Calculated properties

compound & symmetry & system & method & remark & result \\
\hline
gas-phase reaction Si(NH2)4 → Si(NH2)3 + NH2 & - & - & a collision-limit estimate on PBE0-D3(BJ) & not checked against measurements & upper bound on log10(k∞/s⁻¹) at 200 °C -30.3; upper bound on log10(k∞/s⁻¹) at 300 °C -21.6; upper bound on log10(k∞/s⁻¹) at 400 °C -15.5 \\
a-Ta₂O₅ with an OH site density of 4.7 sites/nm² & - & reaction OH* + AcOH → OAc* + H2O (AcOH = acetic acid), surface cell area 1.27 nm², p = 10 Pa & transition-state theory on r2SCAN+rVV10 & this method missed its lab check on sticking probabilities; an approximate top, which may be no true saddle; an upper limit; one patch of a glass that a learned potential made; the slab has a lower form; with estimated vibrations & log10 of the site-normalized net reaction rate in s⁻¹ at 150 °C, with competing channels neglected 2.8; log10 of the site-normalized net reaction rate in s⁻¹ at 250 °C, with competing channels neglected 4.4; log10 of the site-normalized net reaction rate in s⁻¹ at 350 °C, with competing channels neglected 4.4; log10 of the site-normalized net reaction rate in s⁻¹ at 450 °C, with competing channels neglected 4.4 \\
gaseous MoCp(CO)2(NO) & - & - & PBE0-D3(BJ) & - & min. d(Mo-C) (central atom–ligand) 1.977 angstrom; longest molybdenum-carbon distance from centre to ligand 2.385 angstrom; Mo-N internuclear separation (center-ligand) 1.797 angstrom; intrinsic atomic orbital charge on the central Mo 0.60 e; QTAIM charge on the central Mo 1.44 e \\
the reaction CHOH* → HCO* + H* on Ir(211) & - & - & harmonic transition-state theory on RPBE//rev-vdW-DF2 & - & log10(k1/s⁻¹), forward step, T = 200 °C 7.3; log10(k1/s⁻¹), forward step, T = 300 °C 8.4; log10(k1/s⁻¹), forward step, T = 400 °C 9.1; log10(k_rev/s⁻¹) at 300 °C, per site at unit coverages 2.5 \\
Si–N bond cleavage in Si(NH₂)₃-NHSi(CH₃)₃ (a cluster model of SiCN) by H₃PO₄ in aqueous solution & - & explicit solvation by 3 further H2O, 1 mol dm⁻³ etchant, by an associative mechanism & PBE0-D3(BJ)/SMD//B3LYP-D4 & this method missed its lab check; the change with temperature is unreliable; probably overstates the barrier, as another protonated group would leave first; ωB97M-V's Si-N barriers are far below those from measured etch rates & decadic logarithm of the Eyring–Polanyi rate per bond in s⁻¹ at 80 °C with etchant at 1 mol dm⁻³ 5.8; decadic logarithm of the Eyring–Polanyi rate per bond in s⁻¹ at 160 °C with etchant at 1 mol dm⁻³ 7.4 \\
cleavage of the Si-N bond in Si(NH₂)₃-N(SiH₃)₂ (Si3N4 cluster model) by aqueous F⁻ in the presence of NH₄⁺ & - & 3 additional explicit water molecules, 1 M preassociated etchant, associative pathway & LC-ωPBE-D3(BJ)/SMD//B3LYP-D4 & this method missed its lab check; probably overstates the barrier, as another protonated group would leave first; ωB97M-V's Si-N barriers are far below those from measured etch rates & effective activation Gibbs energy at 25 °C (maximum rise above the lowest preceding minimum, reactants included) 78.0 kJ/mol; decadic logarithm of the Eyring–Polanyi rate per bond in s⁻¹ at 25 °C with the pre-formed etchant complex at 1 mol dm⁻³ -0.9 \\
Ru(0001) (clean surface) & - & reaction C6H17N2Si* + NH3 → SiMe2(NMe2)2 + NH2* at a full inhibitor layer of bis(dimethylamino)dimethylsilane (bound by SiMe2(NMe2)2 → SiC6H17N2* + ½ H2; 1.9 per nm²), surface cell area 1.57 nm² & r2SCAN+rVV10 & the reference surface relaxed to a lower form & ZPE correction to the transition-state energy, relative to the separated reactants -0.11 eV \\
InGaZnO₄ (amorphous, 6.9 surface OH per nm²) & - & C atom (in C6H17N2OZr; bonded to 3 H and C; one of 2 alike) of the adsorbed product of the step O-Zr(NEtMe)3* + H2O → O-Zr(NEtMe)2(OH)* + HNEtMe (earlier: Zr(NEtMe)4 binds at O-H and loses NEtMe as HNEtMe), adsorbed at a surface density of 0.86 × 10¹⁴ per cm² & r2SCAN ΔSCF on r2SCAN+rVV10 geometries & not checked against measurements; one small patch, and a learned potential made the glass; the surface is metastable, as it has a lower form; the product may have lower forms & core-level C 1s binding-energy shift (relative to C bonded to 3 H and C in gaseous Zr(NEtMe)4) -0.45 eV; initial-state part of the C 1s shift (relative to C bonded to 3 H and C in gaseous Zr(NEtMe)4) 0.29 eV; final-state (screening) part of the C 1s shift (relative to C bonded to 3 H and C in gaseous Zr(NEtMe)4) -0.74 eV \\
gas-phase reaction BCl2(OMe) → BCl2 + OMe & - & - & ωB97M-V//PBE0-D3(BJ) & not checked against measurements & enthalpy of bond dissociation at 298 K 568.9 kJ/mol; ΔrG (298 K, 1 bar) 518 kJ/mol; ΔrG (500 K, 1 bar) 483 kJ/mol; ΔrG (700 K, 1 bar) 448 kJ/mol \\
InP & - & C_In defect, 1×10²⁰ cm⁻³ neutral defects, each with 1 unpaired electron and carbon relaxed off-center & PBEsol (partly with r2SCAN force constants) + T-matrix and Boltzmann transport & the same calculation in r2SCAN missed its lab check; leaves out scattering by the defect's spin or reorientation & lattice thermal conductivity (T = 300 K, boundary mean free path Λb = 20 nm) 3.08 W/(m K); lattice thermal conductivity (T = 300 K, boundary mean free path Λb = 100 nm) 5.93 W/(m K); lattice thermal conductivity (T = 300 K, boundary mean free path Λb = 1000 nm) 11.0 W/(m K) \\
acid dissociation [GeF(OH)₃(H₂O)] ⇌ [GeF(OH)₄]⁻ + H⁺ in water & - & - & PBE0-D3(BJ)/SMD//B3LYP-D4 with no outer waters and a literature proton hydration energy & the same calculation in ωB97M-V/SMD missed its lab check; the method's mean absolute error on like measurements is 4.1 log units & pKa (25 °C) 5.4 \\
a-InGaO (In:Ga = 2:1) & - & Ga atom (bonded to 5 O; 3.67 Å from the defect) at an O vacancy holding two H (charge 0; as two H on metals; the missing O was bonded to 3 In and 1 Ga; nearest metals Ga at 1.9 Å, In at 2.2 Å, In at 2.3 Å, In at 2.5 Å and In at 3.4 Å) & HSE06 on r2SCAN geometries & such values missed their lab check; a learned potential made the glass & quadrupole interaction constant C_Q of the ⁷¹Ga nucleus 24.5 MHz \\
monoclinic HfO₂ & - & Asᵢ defect, in the energetically most favorable arrangement on its migration route & r²SCAN & not checked against measurements & relaxation volume (charge state -1, electron reservoir at the VBM) 12.2 Å^3; trace of the relaxation volume tensor for q = -1, EF at the CBM 11.3 Å^3 \\
ZrC & Fm3̄m, #225 & neutral Vac_C defect, μ_C taken from the elemental phase & r2SCAN+rVV10 on rescaled r2SCAN geometries & not checked against measurements & formation enthalpy 1.21 eV \\
α-cristobalite SiO₂(101) with 4.9 Q3 silanols (single Si-OH) per nm² & - & reaction O-H* + Zr(NMe2)4 → O-Zr(NMe2)3* + HNMe2 (first ligand exchange), 1.63 nm² supercell & HSE06-D3(BJ)//r2SCAN+rVV10 & r2SCAN+rVV10 missed its lab check on barriers; no saddle was found; the barrier from the intact adsorbed state is unknown & overall energy barrier including desorption (largest rise from any state to a later one) 0.83 eV \\
N at the coincidence interface of Ru(0001) with N-terminated wurtzite AlN(000-1) & - & 0.76 nm² of interface per solute atom, surface cell ratio 4:3, relative rotation 30°, residual AlN strain 0.5% / 0.5% & PBEsol & the same calculation in r2SCAN missed its lab check; an idealized interface, with no sites tried inside the AlN & Rice-Wang ΔW_sep per solute, solute retained on the cleaved Ru surface (< 0 embrittling) -2.62 eV \\